MgCdSe$_{2}$ (#115), (0 0 1) surface plane, terminated by a half-occupied layer of Cd over Se
functional: r²SCAN+rVV10
γ$_{surf}$: 0.63 J/m^2